When a neutral Li interstitial in Hf2Zr2SnS10 (P-3m1) (45-atom cell) is calculated with DFT (r2SCAN) (remark: doubtful), the theoretical max. energy gap near E_F is 0.746 eV.